Computed values

We ran a mean-field microkinetic model on rev-vdW-DF2 (worse than guessing on published processes) on thermal ALD cycle RuCp2/purge/CH3OH/purge for Ru growth on Ru(10-11) (doses: 10 Pa for 2 s then 100 Pa for 10 s, with 5 s purges) (remark: this model missed its lab check; the model has no sink for the precursor's carbon, so any that stays limits growth; no growth of Ru, with solid C favoured; that may be false, as this functional puts deposition too far uphill) and found that its net Ru growth per cycle (100 °C) is 0.00 atoms/nm², its net Ru growth per cycle (200 °C) is 0.00 atoms/nm², its net Ru growth per cycle (300 °C) is 0.00 atoms/nm² and its net Ru growth per cycle (400 °C) is 0.00 atoms/nm².